DFT results

According to HSE06 on r2SCAN geometries, an In atom (neighbours O at 2.07, 2.11, 2.18 and 2.21 Å; nearest metal Zn at 3.12 Å; 1.87 Å from the defect) with the most spin in its sphere at an O vacancy (charge +1; the missing O was bonded to 1 In and 3 Zn; nearest metals In at 1.9 Å, Zn at 2.2 Å, Zn at 2.5 Å, Zn at 2.5 Å and In at 3.3 Å) in amorphous In-Zn-O with In:Zn = 1:3 (remark: a learned potential made the glass; it may ionize in a larger cell; this form is never the stable one in HSE06) has an atomic s spin population ρs in the PAW sphere of 0.119 electrons, a p contribution to the atom's net spin in its projector augmented-wave (PAW) sphere of 0.064 electrons and a nd↑ − nd↓ in the atom's PAW sphere of 0.007 electrons.
At the HSE06 on r2SCAN geometries level, an O atom (neighbours Zn at 1.97 Å (which has 4 O), Zn at 1.98 Å (4 O), In at 2.16 Å (6 O), In at 2.18 Å (5 O); 3.59 Å from the defect) at an O vacancy (charge +1; the missing O was bonded to 2 In and 1 Zn; nearest metals In at 2.0 Å, In at 2.0 Å, Zn at 2.2 Å, Zn at 3.1 Å and Ga at 3.1 Å) in low-density a-InGaZnO4 (ρ = 5.24 g/cm³) (remark: a learned potential made the glass; this form is never the stable one in HSE06) shows an atomic s spin population ρs in the PAW sphere of 0.006 electrons and a p contribution to the atom's net spin in its projector augmented-wave (PAW) sphere of 0.039 electrons.
At the r²SCAN level, an In atom (neighbours O at 2.07, 2.10 and 2.14 Å; nearest metal Ga at 2.98 Å; 2.22 Å from the defect) with the most spin in its sphere at an O vacancy holding one H (charge 0; as H on metal; the missing O was bonded to 2 In and 2 Ga; nearest metals Ga at 1.9 Å, Ga at 2.1 Å, In at 2.2 Å, In at 2.6 Å and Ga at 3.4 Å) in amorphous In-Ga-O with In:Ga = 2:1 (remark: a learned potential made the glass; it may ionize in a larger cell; this form is never the stable one in HSE06) shows an atomic s spin population ρs in the PAW sphere of 0.139 electrons, a p contribution to the atom's net spin in its projector augmented-wave (PAW) sphere of 0.076 electrons and a nd↑ − nd↓ in the atom's PAW sphere of 0.008 electrons.
At the HSE06 on r2SCAN geometries level, a Zn atom (neighbours O at 1.85, 1.87 and 2.05 Å; H at 1.81 Å; nearest metal Zn at 2.91 Å; 1.81 Å from the defect) at interstitial H (charge 0; as H on metal; nearest metals Zn at 1.8 Å, Zn at 1.8 Å, Zn at 2.0 Å, Zn at 2.6 Å and Ga at 2.8 Å) in amorphous Ga-Zn oxide (Ga:Zn = 1:2) (remark: a learned potential made the glass; the structure isn't a minimum in HSE06; this form is never the stable one in HSE06) shows an atomic s spin population ρs in the PAW sphere of -0.008 electrons, a p contribution to the atom's net spin in its projector augmented-wave (PAW) sphere of 0.015 electrons and a nd↑ − nd↓ in the atom's PAW sphere of 0.039 electrons.